When Cu2ZrPd (space group P4/mmm) is calculated with EAM (force field), the cell volume per atom is 15 Å3/atom.